Calculated properties

Calculations on the dissociative attachment process e + V(O)H₂ → H + V(O)H⁻ in the gas phase with CCSD(T)//ωB97X-D3(BJ) (remark: not checked against measurements; some of this molecule's thresholds have a large triples correction) yield an E_th (thermochemical, 0 K) of 1.32 eV.

Calculations on the gas-phase dissociative ionization e⁻ + ZrF(NMe2) → Zr(NMe2)⁺ (rearranged) + F + 2 e⁻ with PBE0-D3(BJ)//ωB97X-D3(BJ) (remark: not checked against measurements; a ground state's spin is unsure) yield an E_th (thermochemical, 0 K) of 12.26 eV.